tetragonal AsGa4PSb2 in I-4, +1% [100] uniaxial strain | B3LYP (remark: without LO-TO splitting) | highest phonon wavenumber at q = 0 (without LO–TO splitting): 319 1/cm
trigonal Lu3Ag2Al intermetallic in P-3m1 | GGA-PBEsol | in-plane ρ0 × λ (⊥ c): 14.13 10⁻¹⁶ Ω m² | bulk resistivity × MFP, c direction: 21.92 10⁻¹⁶ Ω m² | Poisson's ratio νH in the Hill approximation: 0.333 | longitudinal wave velocity of the polycrystalline aggregate: 3.514 km/s | transverse sound velocity vt of the polycrystalline aggregate: 1.759 km/s | Debye temperature derived from elastic moduli: 211.3 K